* Mg8SeTe7 in Fmm2, -0.75% biaxial strain in the (100) plane: r²SCAN+D3(BJ) hole mass (harmonic mean over directions) 0.495 m_e
* BeMg3S4 in I-42m: DFT (PBEsol) hole mass (harmonic mean over directions) 0.627 m_e, shear modulus (Hill average) 24.71 GPa, Young's modulus (Hill average) 65.96 GPa, elastic constant C11 87.77 GPa, elastic constant C12 55.82 GPa